CuRuMgSc [F4̄3m]
functional: r2SCAN
ε2^inter(3 eV): 12
ε2^inter(5 eV): 7.9

GaAgIrLa₂ [P2₁/m]
functional: r2SCAN
ε2^inter(3 eV): 12
ε2^inter(5 eV): 7.3

ZrMgSb₂ [Imm2]
functional: r2SCAN+rVV10
ε2^inter(0.5 eV): 21
ε2^inter(0.75 eV): 26
ε2^inter(1 eV): 22
ε2^inter(1.25 eV): 21
ε2^inter(1.5 eV): 21
ε2^inter(2 eV): 18

AgY₅ [P4/mmm]
functional: r2SCAN
ε2^inter(0.5 eV): 36
ε2^inter(0.75 eV): 30
ε2^inter(1 eV): 26
ε2^inter(1.25 eV): 24
ε2^inter(1.5 eV): 20
ε2^inter(2 eV): 14